DFT results

At the r2SCAN meta-GGA level, SrCa2Au2 (space group Cmc21) shows a product of resistivity and electron mean free path along the least favourable axis of 33.7 ×10⁻¹⁶ Ω m².
According to r2SCAN meta-GGA, RbCoOsP2 (space group I-4m2) has a product of resistivity and electron mean free path along the least favourable axis of 212 ×10⁻¹⁶ Ω m².
At the r2SCAN meta-GGA level, Pt5Zn4Al (space group P4/mmm) shows a product of resistivity and electron mean free path along the least favourable axis of 14.3 ×10⁻¹⁶ Ω m².
At the r2SCAN meta-GGA level, CaYIrAg (space group P4mm) shows a product of resistivity and electron mean free path along the least favourable axis of 14.0 ×10⁻¹⁶ Ω m² and a degree of transport spin polarisation of 15 %.
At the r2SCAN meta-GGA level, NdRu2Ge2 (space group I4/mmm) shows a product of resistivity and electron mean free path along the least favourable axis of 20.5 ×10⁻¹⁶ Ω m².
According to r2SCAN meta-GGA, Zr3AgO (space group Cmcm) has a product of resistivity and electron mean free path along the least favourable axis of 39.3 ×10⁻¹⁶ Ω m².
According to r2SCAN meta-GGA, Ca2Zn2Al (space group Immm) has a product of resistivity and electron mean free path along the least favourable axis of 20.7 ×10⁻¹⁶ Ω m².
At the r²SCAN+rVV10 level, GaHf2Te4 (space group C2/m) shows a product of resistivity and electron mean free path along the least favourable axis of 77.4 ×10⁻¹⁶ Ω m².
According to r2SCAN meta-GGA, hexagonal close-packed lithium has a product of resistivity and electron mean free path along the least favourable axis of 10.3 ×10⁻¹⁶ Ω m².
According to r2SCAN meta-GGA, Y2PtCuAl4 (space group Amm2) has a product of resistivity and electron mean free path along the least favourable axis of 48.6 ×10⁻¹⁶ Ω m².
According to r2SCAN meta-GGA, LaCu4Sb3 (space group P4/mmm) has a product of resistivity and electron mean free path along the least favourable axis of 38.9 ×10⁻¹⁶ Ω m².
According to r2SCAN meta-GGA, Ni3AuGa2 (space group P4/mmm) has a product of resistivity and electron mean free path along the least favourable axis of 10.8 ×10⁻¹⁶ Ω m².